{"compound": "Cd2 Se3 Zn1(010) surface", "space_group": "Imm2", "system": "18.9 Å thick film", "method": "r2SCAN", "ionization energy [eV]": 5.86}
{"compound": "Ca1 Cl1 O1", "system": "neutral oxygen vacancy in a sheet, 24-atom simulation cell", "method": "r²SCAN+D3(BJ)-ATM", "ionization energy [eV]": 7.68}